compound	space group	case	functional	remark	defect formation energy [eV]
lead mercury telluride (Pb$_{5}$HgTe$_{6}$)	C2/m	neutral V$_\text{Pb}$ defect (site 3 of 3), relative to the pure elements, supercell of 36 atoms	mBEEF	doubtful: it includes the strain energy of another functional's geometry	1.50
intermetallic TiNbMo$_{6}$	Amm2	neutral Ti$_\text{Nb}$ defect, relative to the pure elements, supercell of 32 atoms	HSE06 hybrid DFT	doubtful: it includes the strain energy of another functional's geometry	0.20